cubic PtCeSb in #216
functional: r²SCAN+rVV10
mean Ce Bader volume: 20.8 Å^3
mean Pt Bader volume: 25.4 Å^3
mean Sb Bader volume: 29.9 Å^3

triclinic C10H12MnO4P in #2
functional: r²SCAN+rVV10
mean Mn Bader volume: 8.6 Å^3
mean H Bader volume: 6.8 Å^3
mean C Bader volume: 8.9 Å^3
mean P Bader volume: 13.7 Å^3
mean O Bader volume: 19.2 Å^3

monoclinic IrNb2Si2 in #12
functional: r2SCAN
mean Nb Bader volume: 14.6 Å^3
mean Ir Bader volume: 20.7 Å^3
mean Si Bader volume: 13.3 Å^3

monoclinic C11H15N5O3S in #4
functional: r²SCAN+rVV10
mean C Bader volume: 7.4 Å^3
mean H Bader volume: 5.4 Å^3
mean O Bader volume: 15.0 Å^3
mean N Bader volume: 13.9 Å^3
mean S Bader volume: 27.7 Å^3

TlMnInBr6 in P-31c
functional: r²SCAN+U+rVV10
mean Tl Bader volume: 32.7 Å^3
mean Mn Bader volume: 12.3 Å^3
mean In Bader volume: 15.2 Å^3
mean Br Bader volume: 38.1 Å^3

orthorhombic Ni3K2Se4 in #70
functional: r2SCAN
mean K Bader volume: 22.0 Å^3
mean Ni Bader volume: 15.0 Å^3
mean Se Bader volume: 30.3 Å^3

tetragonal PbAgSF in #129
functional: r2SCAN
mean Ag Bader volume: 17.8 Å^3
mean Pb Bader volume: 21.2 Å^3
mean S Bader volume: 23.8 Å^3
mean F Bader volume: 13.2 Å^3

monoclinic C12H15Cl2O4P in #4
functional: r²SCAN+rVV10
mean C Bader volume: 9.3 Å^3
mean H Bader volume: 6.4 Å^3
mean P Bader volume: 3.8 Å^3
mean O Bader volume: 16.1 Å^3
mean Cl Bader volume: 29.7 Å^3